DFT (r2SCAN) run on Rh2PdSb (I4/mmm) finished: density of states at the Fermi level = 0.88 per eV per atom
DFT (r2SCAN) run on SrMgIn2Ga (I-4m2) finished: density of states at the Fermi level = 0.24 per eV per atom
r2SCAN+U run on Tl2FeHfO6 (R3) finished: density of states at the Fermi level = 0.12 per eV per atom
DFT (r2SCAN) run on YScCo2Ga (Imm2) finished: density of states at the Fermi level = 0.71 per eV per atom